{"compound": "C17H12ClNO", "space_group": "P-1", "method": "r2SCAN+rVV10", "average volume of carbon atoms by Bader partitioning [Å3]": 10.4, "average volume of hydrogen atoms by Bader partitioning [Å3]": 6.2, "average volume of oxygen atoms by Bader partitioning [Å3]": 16.2, "average volume of nitrogen atoms by Bader partitioning [Å3]": 14.2, "average volume of chlorine atoms by Bader partitioning [Å3]": 30.4}
{"compound": "Cs3PaS8", "space_group": "I-42m", "method": "r2SCAN+rVV10", "average volume of cesium atoms by Bader partitioning [Å3]": 37.9, "average volume of protactinium atoms by Bader partitioning [Å3]": 18.3, "average volume of sulfur atoms by Bader partitioning [Å3]": 31.0}
{"compound": "V5S8", "space_group": "P-1", "method": "DFT (r2SCAN)", "average volume of vanadium atoms by Bader partitioning [Å3]": 9.3, "average volume of sulfur atoms by Bader partitioning [Å3]": 22.5}
{"compound": "La(SeH)2Cl", "space_group": "P21/m", "method": "DFT (r2SCAN)", "average volume of lanthanum atoms by Bader partitioning [Å3]": 21.1, "average volume of hydrogen atoms by Bader partitioning [Å3]": 8.7, "average volume of selenium atoms by Bader partitioning [Å3]": 30.3, "average volume of chlorine atoms by Bader partitioning [Å3]": 28.5}
{"compound": "Sc3TiC2S2", "space_group": "P3m1", "method": "DFT (r2SCAN)", "average volume of scandium atoms by Bader partitioning [Å3]": 9.7, "average volume of titanium atoms by Bader partitioning [Å3]": 9.1, "average volume of carbon atoms by Bader partitioning [Å3]": 16.8, "average volume of sulfur atoms by Bader partitioning [Å3]": 22.2}
{"compound": "CdCN2", "space_group": "R-3m", "method": "DFT (r2SCAN)", "average volume of cadmium atoms by Bader partitioning [Å3]": 14.8, "average volume of carbon atoms by Bader partitioning [Å3]": 7.0, "average volume of nitrogen atoms by Bader partitioning [Å3]": 15.5}
{"compound": "La2MgRh2", "space_group": "Immm", "method": "DFT (r2SCAN)", "average volume of lanthanum atoms by Bader partitioning [Å3]": 23.5, "average volume of magnesium atoms by Bader partitioning [Å3]": 8.6, "average volume of rhodium atoms by Bader partitioning [Å3]": 30.0}
{"compound": "Cs3P6N11", "space_group": "P4_132", "method": "DFT (r2SCAN)", "average volume of cesium atoms by Bader partitioning [Å3]": 34.8, "average volume of phosphorus atoms by Bader partitioning [Å3]": 3.4, "average volume of nitrogen atoms by Bader partitioning [Å3]": 16.4}